TASK run on substitutional Si on an Ga site near the amorphous SiO2/amorphous InGaZnO4 interface, interface 2, depth 3.0 Å into a-InGaZnO4, 4 oxygen neighbors (remark: one site in one model; shallow levels aren't counted) finished: stable defect charge from VBM to CBM of amorphous InGaZnO4 = 1 e